DFT results

r²SCAN gives W_In near the a-HfO2/a-In3GaZn2O8 interface (d_int = 1.3 Å (in a-In3GaZn2O8, from interface #1)) (remark: one site in one model; a metastable level in HSE06; the glass itself may hold the carrier; includes a wider rearrangement of the stack; the same calculation in HSE06 missed its lab check) a (+2/+1) charge transition level above the a-In3GaZn2O8 VBM of 0.88 eV.
TASK gives V_O with added N near the a-Al2O3/a-In3GaZn2O8 interface (d_int = 2.6 Å (in a-In3GaZn2O8, from interface #1)) (remark: one site in one model; one charge is only metastable; the glass itself may hold the carrier; the same calculation in HSE06 missed its lab check) a (+1/0) charge transition level above the a-In3GaZn2O8 VBM of -0.22 eV.